Crystal	Space group	System	Theory	Vacuum work function [eV]
Y3As2Bi	P-3m1	(10-10) surface, 3.6 Å film	GGA-PBEsol	3.98